DFT results

Crystal  Space group  Case  Method  Remark  Suppression of the phonon thermal conductivity at 300 K [%]  Excess thermal resistivity at 300 K [m K/kW]
wurtzite InN  P63mc  As on N's site, neutral, 1e20 defects/cm³, averaged over directions  HSE06 (partly with r2SCAN force constants) + T-matrix and Boltzmann transport  the same calculation in r2SCAN missed its lab check  52  8.3